compound  method  shortest bond from adsorbate Al to surface Al [Å]  Al-H bond length within the adsorbate [Å]
AlH on Al-terminated NiAl(100)  rev-vdW-DF2  2.68  1.60